Al$_{7}$BN$_{8}$ in Cm, #8, substitutional Nb on the Al site (Nb$_\text{Al}$), ordered alloy, Wyckoff position 4b, coordinated by 4 N at an average distance of 1.90 Å by DD-RSH-CAM -> d$_{min}$(Nb–N), q = -1 2.07 angstrom, off-center displacement of Nb (charge state -1) 0.30 angstrom, d$_{min}$(Nb–N), q = -2 2.12 angstrom, off-center displacement of Nb (charge state -2) 0.35 angstrom, d$_{min}$(Nb–N), q = -3 2.03 angstrom, off-center displacement of Nb (charge state -3) 0.32 angstrom